gaseous SnMe3(GeH3) (name: (germyl)trimethyltin) was studied in binary-encounter-Bethe (BEB) theory on Hartree-Fock orbitals with an ωB97M-V threshold (remark: not checked against measurements), where its total electron-impact ionization cross section at 10 eV equals 0.210 Å², its total electron-impact ionization cross section at 12 eV equals 1.01 Å², its total electron-impact ionization cross section at 15 eV equals 2.95 Å², its total electron-impact ionization cross section at 20 eV equals 7.36 Å², its total electron-impact ionization cross section at 30 eV equals 13.1 Å² and its total electron-impact ionization cross section at 50 eV equals 17.1 Å². Within PBE0-D3(BJ), the gas-phase reaction Sr(iPrCp)2 → Sr(iPrCp) + iPrCp (remark: not checked against measurements) is found to have a bond dissociation enthalpy at 298 K of 359.0 kJ/mol and a reaction entropy at 298 K and 1 bar of 206 J/(mol K).